DFT results

HSE gives Ni2PdSi4 (#8) (remark: doubtful: it includes the strain energy of another functional's geometry) an E_mix (ref. Pd3Si4 and Ni3Si4, both C2/m) of 32.53 meV/atom.